Computed values

* bare Cu(111) substrate, ordered monolayer of the carboxylic acid C11H5F17O2 (R-COOH → RCOO* + ½ H2, R = 1H,1H,2H,2H-perfluorodecyl), surface density 2.6 molecules per nm², 1 in each cell: rev-vdW-DF2 count of tail torsion angles in the gauche state 0 per cell, avg. no. of bonds to substrate 2 per molecule, mean molecule–substrate oxygen–copper bond distance 2.00 angstrom
* bare m-HfO₂(1̄11) surface, ordered monolayer of the sulfonic acid C8H18O3S (R-SO3H → RSO3* + H*, R = octyl, H* on a surface anion), surface density 2.29 molecules per nm², 1 in each cell: rev-vdW-DF2 count of tail torsion angles in the gauche state 0 per cell, avg. no. of bonds to substrate 2 per molecule, mean molecule–substrate oxygen–hafnium bond distance 2.21 angstrom
* bare Co(0001) substrate, ordered monolayer of the carboxylic acid C9H18O2 (R-COOH → RCOO* + ½ H2, R = octyl), surface density 5.44 molecules per nm², 2 in each cell: rev-vdW-DF2 count of tail torsion angles in the gauche state 0 per cell, avg. no. of bonds to substrate 2 per molecule, mean molecule–substrate oxygen–cobalt bond distance 1.98 angstrom
* bare (100) surface of TiN, ordered monolayer of the phosphonic acid C18H39O3P (R-PO(OH)2 → RPO3* + H2, R = octadecyl), surface density 3.2 molecules per nm², 2 in each cell: rev-vdW-DF2 count of tail torsion angles in the gauche state 0 per cell, avg. no. of bonds to substrate 3 per molecule, mean molecule–substrate oxygen–titanium bond distance 2.01 angstrom